First-principles data

Within r²SCAN + transition-state theory with r²SCAN vibrations, interstitial Sc (Sc(i)) in scandium monosilicide (Cmcm) (remark: this method missed its lab check on diffusion in compounds; uses lower magnetic states in which it wasn't relaxed) is found to have a log10 of the defect diffusion coefficient along the c axis in cm²/s at 300 °C of -9.8.

the Ni adatom on NiAl(211) (CsCl-type, Al/Ni-terminated) (surface reconstruction not considered) was studied in PBEsol + transition-state theory with r²SCAN vibrations (remark: the same calculation in r2SCAN missed its lab check on pure metals' adatoms; its lowest form is Ni on Al's site plus Al adatom), where its log10 of the defect diffusion coefficient along [01-1] in cm²/s at 300 °C equals -12.7, its log10 of the surface diffusion coefficient for mass transport times layer thickness, δD_s in cm³/s, at 100 °C along [01-1] for the stoichiometric crystal equals -33.1, its log10 of the surface diffusion coefficient for mass transport times layer thickness, δD_s in cm³/s, at 300 °C along [01-1] for the stoichiometric crystal equals -25.0 and its log10 of the surface diffusion coefficient for mass transport times layer thickness, δD_s in cm³/s, at 400 °C along [01-1] for the stoichiometric crystal equals -22.7.

Within RPBE + transition-state theory with r²SCAN vibrations, an Al vacancy (V(Al)) in scandium trialuminide (Pm-3m) (remark: the same calculation in r2SCAN missed its lab check on diffusion in compounds) is found to have a log10 of the defect diffusion coefficient in cm²/s at 300 °C of -9.7.

Within RPBE + transition-state theory with r²SCAN vibrations, paired La and Si vacancies in lanthanum disilicide (I41/amd) (remark: the same calculation in r2SCAN missed its lab check on diffusion in compounds; a lower path may exist) is found to have a base-10 logarithm of the point-defect diffusivity (cm²/s) at 300 °C for migration within the basal plane of -17.7.

the Pd vacancy on Pd/Si-terminated Fe2P-type Pd2Si(11-21) (top atoms shifted to the lowest form found in the cut's own cell) was studied in r²SCAN + transition-state theory with r²SCAN vibrations (remark: this method missed its lab check on pure metals' adatoms; the vibrations may not be converged with the k-points; the crystal distorts easily, so it may depend on the cell; may be far off, as the crystal is nearly unstable; the path runs obliquely to this direction), where its log₁₀(D_⊥ / cm² s⁻¹) of the defect at 300 °C, perpendicular to [11-2] equals -11.4, its lg(δD) for surface mass transport, δD in cm³/s, T = 100 °C, across [11-2], stoichiometric crystal equals -32.5, its lg(δD) for surface mass transport, δD in cm³/s, T = 300 °C, across [11-2], stoichiometric crystal equals -24.7 and its lg(δD) for surface mass transport, δD in cm³/s, T = 400 °C, across [11-2], stoichiometric crystal equals -22.5.